| Formula | Theory | Volume [Å³/atom] |
|---|---|---|
| CsCl-type AlIr | SevenNet-l3i5 (machine-learned potential) | 13.7 |